formula	theory	remark	static dielectric constant
a-Ge40Sb11Se49	r²SCAN	a learned potential made the glass	20.6
a-(In2O3)0.602(SnO2)0.305(Al2O3)0.093	r²SCAN	a learned potential made the glass	15.5
a-(SiO2)0.788(BaO)0.176(B2O3)0.036	r²SCAN	a learned potential made the glass	5.71
amorphous In53Zn37W10 oxide	r²SCAN	a learned potential made the glass	16.3
a-(Al2O3)0.361(TiO2)0.639	r²SCAN	a learned potential made the glass	16.8
a-Sn6Ge21Se28S45	r²SCAN	a learned potential made the glass	7.20
a-Ge17As6Te20Se57	r²SCAN	a learned potential made the glass	11.4
a-(HfO2)0.53(WO3)0.28(GeO2)0.12(TiO2)0.07	r²SCAN	a learned potential made the glass	14.9
ZnO-SiO₂ glass (30 mol% SiO₂, balance ZnO)	r²SCAN	a learned potential made the glass	9.97
a-(Al2O3)0.754(SiO2)0.246	r²SCAN	a learned potential made the glass	8.34
a-(In2O3)0.645(Ga2O3)0.173(SiO2)0.182	r²SCAN	a learned potential made the glass	13.5
a-(Al2O3)0.444(HfO2)0.496(Ta2O5)0.06	r²SCAN	a learned potential made the glass	12.4
a-(PbO)0.1(TeO2)0.9	r²SCAN	a learned potential made the glass	25.0
a-(HfO2)0.78(ZrO2)0.22	r²SCAN	a learned potential made the glass	20.9
a-(HfO2)0.851(Sc2O3)0.149	r²SCAN	a learned potential made the glass	20.1
a-(La2O3)0.536(HfO2)0.4(Ta2O5)0.064	r²SCAN	a learned potential made the glass	24.8
a-(HfO2)0.67(SiO2)0.33	r²SCAN	a learned potential made the glass	12.4
a-(In2O3)0.664(MgO)0.276(Al2O3)0.06	r²SCAN	a learned potential made the glass	14.4
amorphous Sn43Ga36In21 oxide	r²SCAN	a learned potential made the glass	14.5
a-(ZnO)0.437(SnO2)0.414(Al2O3)0.149	r²SCAN	a learned potential made the glass	13.7
amorphous Si53Mg47 oxide	r²SCAN	a learned potential made the glass	6.39
a-Si19Sb15Te66	r²SCAN	a learned potential made the glass	21.0
amorphous Si60Al40 oxynitride with 28% N	r²SCAN	a learned potential made the glass	6.85
Al₀.₇₄La₀.₂₆O₀.₈N₀.₄₇ glass	r²SCAN	a learned potential made the glass	16.3